DFT results

At the PBE+D3(BJ) level, a sheet of Hf<sub>2</sub>TiS<sub>6</sub> in C2/m (number of layers: 1) shows a cleavage energy E<sub>cl</sub> of 0.43 J/m^2.
According to GGA-PBEsol, a substitutional Ge impurity at the Ga site in Hf<sub>2</sub>GaSb<sub>3</sub> in P-4m2 (1 out of 4) has a lattice constant a of 3.887 Å, a cell parameter along the c axis of 8.560 Å, an avg. dopant–NN distance (8 neighbors) of 2.852 Å and a per-atom volume change ΔV/V<sub>0</sub> of 0.110 %.